Calculated properties

LDA gives orthorhombic In2IrBa in Cmcm, No. 63 (+1% biaxial strain in the (001) plane) a density of states within about 0.2 eV of the Fermi level of 0.530 states/eV per atom.

PBEsol predicts that AlGa3Se4Te2 in Cm has an electron effective mass of 0.13 m_e.